Relaxed structures from a DFT study of a neutral Zn atom on Ga's site in clean GaAs(001)-c(4×4)β, strained by +3.0% in its plane

They can include metastable forms and reference structures, such as a clean host or a free molecule. Learned potentials proposed many of the starting structures, and made any amorphous part.

A slab (As62Ga47H12Zn, net moment 1 μB), relaxed in r2SCAN+rVV10 with the first 28 atoms held:
122
Lattice="11.6343 0 0 0 11.6343 0 0 0 32.5" pbc="T T F"
H 3.525 0.616 6
H 9.342 0.616 6
H 5.201 2.292 6
H 11.018 2.292 6
H 0.616 3.525 6
H 6.433 3.525 6
H 3.525 6.433 6
H 9.342 6.433 6
H 5.201 8.109 6
H 11.018 8.109 6
H 0.616 9.342 6
H 6.433 9.342 6
As 4.363 1.454 6.968
As 10.18 1.454 6.968
As 1.454 4.363 6.968
As 7.271 4.363 6.968
As 4.363 7.271 6.968
As 10.18 7.271 6.968
As 1.454 10.18 6.968
As 7.271 10.18 6.968
Ga 0 0 8.35
Ga 5.817 0 8.35
Ga 2.909 2.909 8.35
Ga 8.726 2.909 8.35
Ga 0 5.817 8.35
Ga 5.817 5.817 8.35
Ga 2.909 8.726 8.35
Ga 8.726 8.726 8.35
As 1.461 1.416 9.723
As 7.279 1.415 9.725
As 4.323 4.37 9.728
As 10.142 4.37 9.72
As 1.462 7.232 9.725
As 7.278 7.233 9.72
As 4.324 10.187 9.72
As 10.141 10.188 9.728
Ga 5.782 2.871 11.075
Ga 11.597 2.873 11.068
Ga 2.833 5.744 11.133
Ga 8.653 5.743 11.12
Ga 5.78 8.69 11.065
Ga 11.599 8.688 11.075
Ga 2.836 11.56 11.123
Ga 8.651 11.562 11.133
As 4.321 7.231 12.449
As 10.13 7.22 12.448
As 4.316 1.401 12.451
As 10.134 1.415 12.453
As 1.383 4.299 12.497
As 7.213 4.304 12.492
As 1.398 10.117 12.495
As 7.202 10.112 12.494
Ga 2.859 2.842 13.839
Ga 5.765 5.779 13.841
Ga 8.674 8.657 13.841
Ga 11.58 11.594 13.839
Ga 8.686 2.861 13.853
Ga 11.56 5.767 13.852
Ga 2.874 8.67 13.851
Ga 5.752 11.579 13.852
As 1.402 1.401 15.222
As 7.221 1.4 15.202
As 4.311 4.313 15.191
As 1.403 7.216 15.202
As 7.222 7.215 15.234
As 4.31 10.127 15.25
As 10.124 10.126 15.191
As 10.119 4.319 15.253
Ga 5.758 2.855 16.564
Ga 11.588 2.853 16.613
Ga 2.848 5.748 16.562
Ga 8.657 5.773 16.639
Ga 5.777 8.664 16.625
Ga 11.587 8.684 16.564
Ga 2.844 11.587 16.615
Ga 8.683 11.583 16.562
As 4.3 1.437 17.96
As 10.131 1.367 17.959
As 1.434 4.305 17.965
As 7.189 4.277 17.974
As 4.276 7.19 17.954
As 10.158 7.246 17.968
As 1.365 10.135 17.967
As 7.246 10.16 17.961
Ga 8.677 2.822 19.321
Ga 5.685 5.692 19.339
Ga 11.612 5.761 19.321
Ga 2.824 8.668 19.306
Ga 8.746 8.749 19.339
Ga 5.766 11.614 19.305
Ga 2.848 2.855 19.397
Ga 11.579 11.59 19.397
As 7.214 7.222 20.488
As 10.187 4.249 20.608
As 4.24 10.196 20.602
As 7.198 1.413 20.736
As 1.389 7.238 20.736
As 1.415 1.387 20.766
As 4.263 4.266 20.869
As 10.17 10.173 20.87
Zn 8.687 5.75 21.687
Ga 5.758 8.68 21.713
Ga 11.575 2.866 22.095
Ga 8.738 0.14 22.185
Ga 5.669 2.664 22.242
Ga 2.661 5.697 22.186
Ga 0.138 8.768 22.243
Ga 2.87 11.565 22.155
As 7.255 4.478 23.196
As 9.959 7.181 23.196
As 4.459 7.291 23.247
As 7.145 9.977 23.249
As 4.264 1.233 23.717
As 10.115 1.607 23.652
As 1.197 4.321 23.656
As 1.569 10.172 23.719
As 6.306 6.305 24.641
As 8.132 8.13 24.642
As 9.025 3.555 24.685
As 10.881 5.412 24.687
As 3.536 9.064 24.752
As 5.372 10.901 24.752

A slab (As62Ga47H12Zn, net moment 1 μB), relaxed in r2SCAN+rVV10 with the first 28 atoms held:
122
Lattice="11.6343 0 0 0 11.6343 0 0 0 32.5" pbc="T T F"
H 3.525 0.616 6
H 9.342 0.616 6
H 5.201 2.292 6
H 11.018 2.292 6
H 0.616 3.525 6
H 6.433 3.525 6
H 3.525 6.433 6
H 9.342 6.433 6
H 5.201 8.109 6
H 11.018 8.109 6
H 0.616 9.342 6
H 6.433 9.342 6
As 4.363 1.454 6.968
As 10.18 1.454 6.968
As 1.454 4.363 6.968
As 7.271 4.363 6.968
As 4.363 7.271 6.968
As 10.18 7.271 6.968
As 1.454 10.18 6.968
As 7.271 10.18 6.968
Ga 0 0 8.35
Ga 5.817 0 8.35
Ga 2.909 2.909 8.35
Ga 8.726 2.909 8.35
Ga 0 5.817 8.35
Ga 5.817 5.817 8.35
Ga 2.909 8.726 8.35
Ga 8.726 8.726 8.35
As 1.462 1.415 9.723
As 7.279 1.415 9.725
As 4.323 4.37 9.728
As 10.141 4.371 9.72
As 1.462 7.232 9.725
As 7.279 7.233 9.72
As 4.324 10.188 9.72
As 10.141 10.188 9.728
Ga 5.781 2.87 11.074
Ga 11.596 2.873 11.066
Ga 2.832 5.743 11.133
Ga 8.651 5.742 11.121
Ga 5.781 8.689 11.064
Ga 11.6 8.688 11.075
Ga 2.835 11.558 11.124
Ga 8.651 11.561 11.134
As 4.321 7.23 12.449
As 10.129 7.22 12.447
As 4.316 1.401 12.45
As 10.135 1.416 12.452
As 1.382 4.298 12.497
As 7.212 4.303 12.493
As 1.398 10.116 12.496
As 7.203 10.111 12.494
Ga 2.858 2.841 13.838
Ga 5.76 5.775 13.842
Ga 8.676 8.658 13.841
Ga 11.58 11.594 13.84
Ga 8.684 2.859 13.851
Ga 11.559 5.767 13.851
Ga 2.875 8.669 13.851
Ga 5.753 11.58 13.851
As 1.406 1.397 15.225
As 7.221 1.399 15.203
As 4.307 4.309 15.194
As 1.403 7.213 15.2
As 7.221 7.213 15.231
As 4.31 10.129 15.249
As 10.124 10.129 15.193
As 10.118 4.316 15.252
Ga 5.756 2.851 16.565
Ga 11.591 2.852 16.609
Ga 2.839 5.742 16.564
Ga 8.652 5.768 16.636
Ga 5.779 8.666 16.617
Ga 11.591 8.686 16.558
Ga 2.85 11.587 16.624
Ga 8.681 11.584 16.567
As 4.279 7.188 17.942
As 4.311 1.431 17.974
As 10.135 1.369 17.962
As 1.43 4.294 17.976
As 7.181 4.274 17.975
As 10.161 7.249 17.956
As 1.37 10.131 17.972
As 7.246 10.157 17.964
Ga 8.662 2.809 19.319
Ga 5.651 5.677 19.331
Ga 11.602 5.763 19.31
Ga 2.824 8.648 19.3
Ga 8.758 8.756 19.327
Ga 5.791 11.624 19.325
Ga 2.87 2.858 19.41
Ga 11.582 11.588 19.397
As 7.223 7.209 20.461
As 10.176 4.251 20.613
As 4.266 10.163 20.602
As 1.392 7.22 20.737
As 1.397 1.404 20.769
As 7.211 1.407 20.762
As 4.263 4.277 20.88
As 10.17 10.17 20.882
Ga 8.674 5.767 21.765
Ga 5.779 8.659 21.756
Ga 2.764 11.474 22.117
Ga 8.789 0.2 22.196
Zn 5.783 2.817 22.176
Ga 11.568 2.876 22.153
Ga 2.642 5.651 22.176
Ga 0.142 8.753 22.212
As 7.318 4.489 23.312
As 4.485 7.242 23.254
As 9.999 7.155 23.261
As 7.195 9.96 23.269
As 4.502 1.006 23.397
As 10.178 1.582 23.728
As 1.255 4.273 23.699
As 1.55 10.108 23.747
As 6.351 6.334 24.701
As 8.17 8.128 24.691
As 5.354 10.815 24.738
As 9.108 3.572 24.784
As 10.945 5.394 24.762
As 3.531 8.982 24.753

A slab (As62Ga47H12Zn, net moment 1 μB), relaxed in r2SCAN+rVV10 with the first 28 atoms held:
122
Lattice="11.6343 0 0 0 11.6343 0 0 0 32.5" pbc="T T F"
H 3.525 0.616 6
H 9.342 0.616 6
H 5.201 2.292 6
H 11.018 2.292 6
H 0.616 3.525 6
H 6.433 3.525 6
H 3.525 6.433 6
H 9.342 6.433 6
H 5.201 8.109 6
H 11.018 8.109 6
H 0.616 9.342 6
H 6.433 9.342 6
As 4.363 1.454 6.968
As 10.18 1.454 6.968
As 1.454 4.363 6.968
As 7.271 4.363 6.968
As 4.363 7.271 6.968
As 10.18 7.271 6.968
As 1.454 10.18 6.968
As 7.271 10.18 6.968
Ga 0 0 8.35
Ga 5.817 0 8.35
Ga 2.909 2.909 8.35
Ga 8.726 2.909 8.35
Ga 0 5.817 8.35
Ga 5.817 5.817 8.35
Ga 2.909 8.726 8.35
Ga 8.726 8.726 8.35
As 1.461 1.416 9.723
As 7.279 1.415 9.725
As 4.324 4.37 9.728
As 10.141 4.371 9.72
As 1.462 7.232 9.725
As 7.279 7.233 9.72
As 4.324 10.187 9.72
As 10.142 10.188 9.728
Ga 5.781 2.869 11.075
Ga 11.596 2.874 11.067
Ga 2.833 5.743 11.133
Ga 8.652 5.743 11.121
Ga 5.781 8.689 11.065
Ga 11.6 8.688 11.075
Ga 2.835 11.559 11.123
Ga 8.651 11.562 11.133
As 4.321 7.229 12.449
As 10.13 7.221 12.448
As 4.316 1.4 12.452
As 10.135 1.416 12.452
As 1.383 4.298 12.497
As 7.212 4.304 12.492
As 1.398 10.117 12.496
As 7.203 10.112 12.494
Ga 2.857 2.841 13.839
Ga 5.761 5.775 13.842
Ga 8.677 8.66 13.842
Ga 11.58 11.596 13.839
Ga 8.684 2.859 13.851
Ga 11.562 5.769 13.851
Ga 2.876 8.67 13.851
Ga 5.751 11.576 13.851
As 1.409 1.393 15.225
As 7.218 1.4 15.201
As 4.306 4.311 15.194
As 1.403 7.219 15.201
As 7.221 7.215 15.23
As 10.125 10.131 15.194
As 10.121 4.315 15.25
As 4.312 10.124 15.253
Ga 5.747 2.845 16.565
Ga 11.593 2.848 16.608
Ga 2.842 5.75 16.563
Ga 8.657 5.772 16.628
Ga 5.779 8.661 16.627
Ga 11.595 8.694 16.564
Ga 2.849 11.58 16.626
Ga 8.68 11.588 16.563
As 4.304 1.426 17.978
As 10.137 1.364 17.958
As 1.437 4.299 17.963
As 7.184 4.275 17.961
As 4.275 7.188 17.958
As 10.16 7.251 17.953
As 1.375 10.131 17.984
As 7.248 10.16 17.964
Ga 8.673 2.823 19.298
Ga 5.668 5.674 19.327
Ga 11.609 5.763 19.296
Ga 2.842 8.672 19.331
Ga 8.763 8.765 19.326
Ga 5.762 11.596 19.331
Ga 2.833 2.832 19.408
Ga 11.602 11.605 19.409
As 7.217 7.219 20.459
As 10.176 4.259 20.599
As 7.238 1.391 20.731
As 1.411 7.195 20.729
As 4.243 10.191 20.656
As 1.388 1.414 20.784
As 4.273 4.247 20.872
As 10.187 10.164 20.871
Ga 8.668 5.765 21.732
Ga 5.761 8.677 21.742
Ga 11.563 2.874 22.123
Zn 2.844 11.626 22.131
Ga 8.795 0.157 22.208
Ga 5.716 2.658 22.209
Ga 2.644 5.637 22.207
Ga 0.136 8.713 22.203
As 7.304 4.457 23.257
As 9.977 7.131 23.257
As 4.473 7.242 23.255
As 7.189 9.966 23.258
As 1.621 10.076 23.615
As 4.357 1.203 23.65
As 10.184 1.568 23.706
As 1.233 4.251 23.707
As 6.329 6.295 24.672
As 8.139 8.109 24.671
As 3.532 9.039 24.708
As 5.397 10.905 24.717
As 9.074 3.528 24.757
As 10.908 5.362 24.757

A slab (As62Ga47H12Zn, net moment 0.9 μB), relaxed in r2SCAN+rVV10 with the first 28 atoms held:
122
Lattice="11.6343 0 0 0 11.6343 0 0 0 32.5" pbc="T T F"
H 3.525 0.616 6
H 9.342 0.616 6
H 5.201 2.292 6
H 11.018 2.292 6
H 0.616 3.525 6
H 6.433 3.525 6
H 3.525 6.433 6
H 9.342 6.433 6
H 5.201 8.109 6
H 11.018 8.109 6
H 0.616 9.342 6
H 6.433 9.342 6
As 4.363 1.454 6.968
As 10.18 1.454 6.968
As 1.454 4.363 6.968
As 7.271 4.363 6.968
As 4.363 7.271 6.968
As 10.18 7.271 6.968
As 1.454 10.18 6.968
As 7.271 10.18 6.968
Ga 0 0 8.35
Ga 5.817 0 8.35
Ga 2.909 2.909 8.35
Ga 8.726 2.909 8.35
Ga 0 5.817 8.35
Ga 5.817 5.817 8.35
Ga 2.909 8.726 8.35
Ga 8.726 8.726 8.35
As 1.461 1.417 9.723
As 7.279 1.417 9.724
As 4.324 4.37 9.728
As 10.141 4.369 9.72
As 1.462 7.233 9.724
As 7.278 7.233 9.721
As 4.325 10.187 9.72
As 10.142 10.188 9.728
Ga 5.785 2.873 11.076
Ga 11.596 2.873 11.069
Ga 2.833 5.745 11.132
Ga 8.653 5.744 11.121
Ga 5.782 8.692 11.066
Ga 11.6 8.688 11.076
Ga 2.84 11.562 11.124
Ga 8.655 11.566 11.132
As 4.322 7.232 12.447
As 10.131 7.219 12.447
As 4.321 1.403 12.45
As 10.134 1.418 12.455
As 1.381 4.301 12.494
As 7.215 4.305 12.495
As 1.4 10.119 12.493
As 7.205 10.118 12.491
Ga 2.86 2.844 13.833
Ga 5.764 5.781 13.843
Ga 2.877 8.672 13.85
Ga 8.678 8.663 13.836
Ga 11.583 11.597 13.841
Ga 8.687 2.863 13.86
Ga 11.556 5.763 13.856
Ga 5.762 11.587 13.855
As 1.409 1.405 15.217
As 7.226 1.403 15.213
As 4.306 4.314 15.187
As 1.404 7.216 15.197
As 7.225 7.224 15.224
As 4.315 10.131 15.245
As 10.125 10.128 15.187
As 10.118 4.317 15.261
Ga 11.579 2.832 16.62
Ga 5.764 2.873 16.569
Ga 2.844 5.748 16.561
Ga 8.634 5.764 16.639
Ga 5.785 8.671 16.617
Ga 11.592 8.688 16.554
Ga 2.851 11.592 16.61
Ga 8.711 11.601 16.576
As 4.273 7.2 17.946
As 10.16 7.247 17.949
As 4.308 1.436 17.958
As 10.132 1.383 17.978
As 1.425 4.305 17.963
As 7.191 4.275 17.977
As 1.375 10.133 17.958
As 7.248 10.17 17.956
Zn 8.649 2.81 19.297
Ga 5.676 5.672 19.287
Ga 11.614 5.778 19.322
Ga 2.83 8.675 19.294
Ga 8.763 8.763 19.311
Ga 5.769 11.616 19.322
Ga 2.846 2.85 19.384
Ga 11.581 11.6 19.359
As 7.218 7.215 20.445
As 10.181 4.251 20.559
As 4.244 10.184 20.604
As 7.204 1.411 20.712
As 1.407 7.238 20.725
As 1.401 1.396 20.755
As 4.266 4.262 20.858
As 10.169 10.186 20.854
Ga 8.688 5.749 21.706
Ga 5.767 8.673 21.722
Ga 11.565 2.886 22.093
Ga 2.859 11.57 22.143
Ga 8.728 0.16 22.166
Ga 5.648 2.605 22.185
Ga 2.659 5.68 22.178
Ga 0.151 8.787 22.189
As 7.263 4.455 23.221
As 9.965 7.175 23.234
As 4.461 7.277 23.236
As 7.155 9.973 23.246
As 10.131 1.6 23.644
As 4.255 1.227 23.72
As 1.213 4.307 23.665
As 1.563 10.159 23.705
As 6.309 6.301 24.642
As 9.052 3.548 24.71
As 10.892 5.391 24.715
As 8.114 8.12 24.654
As 3.532 9.05 24.735
As 5.365 10.887 24.74

A slab (As62Ga47H12Zn), relaxed in r2SCAN+rVV10 with the first 28 atoms held:
122
Lattice="11.6343 0 0 0 11.6343 0 0 0 32.5" pbc="T T F"
H 3.525 0.616 6
H 9.342 0.616 6
H 5.201 2.292 6
H 11.018 2.292 6
H 0.616 3.525 6
H 6.433 3.525 6
H 3.525 6.433 6
H 9.342 6.433 6
H 5.201 8.109 6
H 11.018 8.109 6
H 0.616 9.342 6
H 6.433 9.342 6
As 4.363 1.454 6.968
As 10.18 1.454 6.968
As 1.454 4.363 6.968
As 7.271 4.363 6.968
As 4.363 7.271 6.968
As 10.18 7.271 6.968
As 1.454 10.18 6.968
As 7.271 10.18 6.968
Ga 0 0 8.35
Ga 5.817 0 8.35
Ga 2.909 2.909 8.35
Ga 8.726 2.909 8.35
Ga 0 5.817 8.35
Ga 5.817 5.817 8.35
Ga 2.909 8.726 8.35
Ga 8.726 8.726 8.35
As 1.46 1.418 9.722
As 7.278 1.416 9.725
As 4.324 4.368 9.727
As 10.142 4.369 9.721
As 1.461 7.233 9.725
As 7.277 7.234 9.719
As 4.326 10.185 9.721
As 10.142 10.187 9.726
Ga 5.781 2.87 11.077
Ga 11.6 2.877 11.071
Ga 2.834 5.743 11.132
Ga 8.654 5.747 11.12
Ga 5.782 8.689 11.068
Ga 11.601 8.692 11.076
Ga 2.841 11.566 11.123
Ga 8.655 11.565 11.132
As 4.322 7.227 12.447
As 10.131 7.224 12.447
As 4.318 1.404 12.455
As 10.139 1.417 12.451
As 1.386 4.301 12.499
As 7.211 4.307 12.489
As 1.401 10.123 12.492
As 7.206 10.114 12.491
Ga 2.86 2.845 13.849
Ga 8.689 2.866 13.845
Ga 5.759 5.774 13.846
Ga 2.88 8.674 13.844
Ga 8.679 8.664 13.842
Ga 11.592 11.606 13.844
Ga 11.563 5.773 13.853
Ga 5.757 11.578 13.854
As 1.41 1.404 15.234
As 7.23 1.404 15.193
As 4.308 4.313 15.203
As 10.118 4.319 15.243
As 1.408 7.226 15.193
As 7.222 7.217 15.226
As 4.314 10.123 15.243
As 10.131 10.135 15.189
Ga 5.749 2.827 16.565
Ga 11.604 2.883 16.62
Ga 2.822 5.744 16.57
Ga 8.657 5.774 16.626
Ga 5.779 8.663 16.62
Ga 11.602 8.698 16.557
Ga 2.879 11.599 16.625
Ga 8.693 11.597 16.561
As 4.28 7.185 17.949
As 10.161 7.258 17.946
As 4.301 1.444 17.972
As 10.148 1.377 17.957
As 1.444 4.298 17.978
As 7.184 4.278 17.955
As 1.376 10.146 17.963
As 7.257 10.159 17.952
Ga 8.674 2.83 19.296
Ga 5.67 5.672 19.339
Ga 11.622 5.767 19.268
Ga 2.832 8.67 19.297
Ga 8.769 8.767 19.316
Ga 5.767 11.625 19.268
Zn 2.863 2.859 19.385
Ga 11.6 11.601 19.414
As 7.227 7.226 20.444
As 10.2 4.253 20.591
As 4.255 10.197 20.591
As 1.414 1.414 20.735
As 7.217 1.406 20.718
As 1.409 7.212 20.717
As 4.268 4.267 20.849
As 10.174 10.174 20.861
Ga 8.683 5.765 21.715
Ga 5.767 8.683 21.718
Ga 11.591 2.841 22.117
Ga 2.84 11.591 22.115
Ga 8.772 0.171 22.188
Ga 5.661 2.676 22.174
Ga 2.675 5.655 22.175
Ga 0.17 8.767 22.186
As 7.286 4.466 23.24
As 9.987 7.169 23.23
As 4.47 7.281 23.239
As 7.174 9.985 23.232
As 4.294 1.223 23.672
As 10.148 1.595 23.697
As 1.227 4.288 23.677
As 1.599 10.141 23.691
As 6.327 6.325 24.642
As 8.139 8.134 24.641
As 9.068 3.564 24.737
As 10.911 5.389 24.725
As 3.567 9.063 24.735
As 5.391 10.908 24.723

A slab (As62Ga47H12Zn), relaxed in r2SCAN+rVV10 with the first 28 atoms held:
122
Lattice="11.6343 0 0 0 11.6343 0 0 0 32.5" pbc="T T F"
H 3.525 0.616 6
H 9.342 0.616 6
H 5.201 2.292 6
H 11.018 2.292 6
H 0.616 3.525 6
H 6.433 3.525 6
H 3.525 6.433 6
H 9.342 6.433 6
H 5.201 8.109 6
H 11.018 8.109 6
H 0.616 9.342 6
H 6.433 9.342 6
As 4.363 1.454 6.968
As 10.18 1.454 6.968
As 1.454 4.363 6.968
As 7.271 4.363 6.968
As 4.363 7.271 6.968
As 10.18 7.271 6.968
As 1.454 10.18 6.968
As 7.271 10.18 6.968
Ga 0 0 8.35
Ga 5.817 0 8.35
Ga 2.909 2.909 8.35
Ga 8.726 2.909 8.35
Ga 0 5.817 8.35
Ga 5.817 5.817 8.35
Ga 2.909 8.726 8.35
Ga 8.726 8.726 8.35
As 1.461 1.418 9.721
As 7.277 1.418 9.726
As 4.326 4.368 9.728
As 10.142 4.369 9.719
As 1.461 7.235 9.724
As 7.277 7.233 9.718
As 4.327 10.186 9.719
As 10.144 10.187 9.726
Ga 5.785 2.874 11.086
Ga 11.6 2.878 11.066
Ga 2.839 5.75 11.132
Ga 8.653 5.745 11.122
Ga 5.785 8.693 11.064
Ga 11.604 8.693 11.077
Ga 2.851 11.574 11.125
Ga 8.657 11.568 11.132
As 10.143 1.421 12.446
As 4.326 7.238 12.443
As 10.132 7.224 12.445
As 4.324 1.409 12.463
As 1.384 4.303 12.488
As 7.215 4.308 12.5
As 1.407 10.126 12.488
As 7.208 10.112 12.485
Ga 2.874 2.874 13.848
Ga 5.745 5.775 13.849
Ga 11.566 5.771 13.846
Ga 2.887 8.682 13.846
Ga 8.679 8.664 13.838
Ga 11.592 11.607 13.834
Ga 8.683 2.844 13.858
Ga 5.786 11.594 13.859
As 1.417 1.407 15.217
As 7.224 1.412 15.21
As 4.32 4.315 15.203
As 10.121 4.324 15.242
As 1.405 7.23 15.189
As 7.227 7.216 15.224
As 4.319 10.141 15.243
As 10.138 10.131 15.182
Zn 5.761 2.856 16.538
Ga 2.858 5.752 16.522
Ga 11.601 8.697 16.545
Ga 8.688 11.603 16.522
Ga 11.598 2.861 16.596
Ga 8.66 5.775 16.643
Ga 5.786 8.672 16.608
Ga 2.861 11.6 16.63
As 10.137 1.381 17.946
As 4.313 1.451 17.928
As 7.194 4.274 17.923
As 4.285 7.19 17.936
As 10.174 7.264 17.943
As 7.254 10.178 17.941
As 1.446 4.31 17.951
As 1.373 10.137 17.957
Ga 5.752 0 19.27
Ga 8.668 2.859 19.274
Ga 5.709 5.673 19.284
Ga 11.624 5.777 19.286
Ga 2.84 8.67 19.286
Ga 8.768 8.778 19.3
Ga 2.865 2.83 19.361
Ga 11.593 11.603 19.375
As 7.227 7.235 20.435
As 10.2 4.261 20.592
As 4.262 10.189 20.589
As 7.223 1.414 20.703
As 1.413 7.225 20.72
As 1.404 1.411 20.755
As 4.273 4.268 20.838
As 10.179 10.188 20.855
Ga 8.682 5.777 21.708
Ga 5.776 8.684 21.717
Ga 11.581 2.875 22.128
Ga 2.874 11.58 22.118
Ga 8.775 0.18 22.178
Ga 5.668 2.649 22.172
Ga 2.658 5.663 22.178
Ga 0.169 8.784 22.183
As 7.281 4.473 23.223
As 9.984 7.177 23.227
As 4.473 7.279 23.228
As 7.171 9.991 23.232
As 4.287 1.234 23.685
As 10.157 1.593 23.69
As 1.235 4.292 23.693
As 1.589 10.165 23.689
As 6.325 6.322 24.641
As 8.134 8.137 24.642
As 9.06 3.564 24.723
As 10.9 5.395 24.723
As 3.556 9.062 24.723
As 5.386 10.902 24.726

A slab (As62Ga47H12Zn), relaxed in r2SCAN+rVV10 with the first 28 atoms held:
122
Lattice="11.6343 0 0 0 11.6343 0 0 0 32.5" pbc="T T F"
H 3.525 0.616 6
H 9.342 0.616 6
H 5.201 2.292 6
H 11.018 2.292 6
H 0.616 3.525 6
H 6.433 3.525 6
H 3.525 6.433 6
H 9.342 6.433 6
H 5.201 8.109 6
H 11.018 8.109 6
H 0.616 9.342 6
H 6.433 9.342 6
As 4.363 1.454 6.968
As 10.18 1.454 6.968
As 1.454 4.363 6.968
As 7.271 4.363 6.968
As 4.363 7.271 6.968
As 10.18 7.271 6.968
As 1.454 10.18 6.968
As 7.271 10.18 6.968
Ga 0 0 8.35
Ga 5.817 0 8.35
Ga 2.909 2.909 8.35
Ga 8.726 2.909 8.35
Ga 0 5.817 8.35
Ga 5.817 5.817 8.35
Ga 2.909 8.726 8.35
Ga 8.726 8.726 8.35
As 1.46 1.418 9.724
As 7.275 1.419 9.723
As 4.327 4.366 9.725
As 10.144 4.368 9.719
As 1.459 7.238 9.723
As 7.276 7.236 9.719
As 4.326 10.186 9.721
As 10.147 10.186 9.725
Ga 5.779 2.867 11.085
Ga 11.601 2.878 11.074
Ga 2.841 5.751 11.124
Ga 8.66 5.751 11.118
Ga 5.786 8.693 11.071
Ga 11.611 8.701 11.085
Ga 2.844 11.567 11.129
Ga 8.658 11.57 11.124
As 10.133 1.418 12.446
As 4.324 7.229 12.443
As 10.136 7.228 12.445
As 4.318 1.403 12.464
As 1.392 4.311 12.486
As 7.216 4.308 12.486
As 1.407 10.127 12.504
As 7.215 10.12 12.483
Ga 2.84 2.841 13.848
Ga 8.689 2.866 13.847
Ga 5.767 5.782 13.838
Ga 11.574 5.78 13.846
Ga 8.688 8.674 13.837
Ga 11.6 11.63 13.847
Ga 2.91 8.689 13.859
Ga 5.751 11.559 13.86
As 1.417 1.401 15.234
As 7.22 1.407 15.193
As 4.314 4.313 15.186
As 10.124 4.33 15.238
As 1.412 7.233 15.192
As 7.235 7.22 15.219
As 10.14 10.139 15.185
As 4.313 10.139 15.26
Ga 2.853 5.76 16.549
Ga 8.695 11.6 16.549
Ga 5.758 2.855 16.572
Ga 11.606 2.857 16.57
Ga 8.669 5.784 16.616
Ga 5.782 8.681 16.58
Ga 11.608 8.705 16.571
Zn 2.859 11.596 16.604
As 4.307 1.439 17.93
As 10.152 1.382 17.945
As 7.203 4.292 17.947
As 4.285 7.206 17.936
As 10.166 7.255 17.942
As 1.384 10.151 17.934
As 7.251 10.173 17.942
As 1.442 4.306 17.951
Ga 5.773 0.017 19.273
Ga 8.684 2.833 19.287
Ga 5.681 5.693 19.3
Ga 11.627 5.78 19.286
Ga 2.814 8.688 19.272
Ga 8.771 8.779 19.3
Ga 2.887 2.851 19.361
Ga 11.609 11.577 19.361
As 7.227 7.235 20.434
As 10.199 4.263 20.589
As 4.261 10.201 20.57
As 1.416 1.412 20.732
As 7.237 1.412 20.723
As 1.416 7.225 20.722
As 4.273 4.281 20.857
As 10.18 10.189 20.857
Ga 8.684 5.78 21.711
Ga 5.771 8.694 21.707
Ga 11.593 2.871 22.115
Ga 2.878 11.584 22.107
Ga 8.788 0.174 22.192
Ga 5.676 2.656 22.18
Ga 2.657 5.676 22.191
Ga 0.174 8.788 22.18
As 7.285 4.476 23.227
As 9.987 7.179 23.226
As 4.472 7.293 23.227
As 7.171 9.993 23.228
As 4.287 1.238 23.681
As 10.176 1.593 23.691
As 1.236 4.289 23.69
As 1.591 10.176 23.682
As 6.324 6.33 24.638
As 8.135 8.14 24.639
As 9.07 3.56 24.721
As 10.903 5.394 24.721
As 3.555 9.074 24.723
As 5.388 10.908 24.724
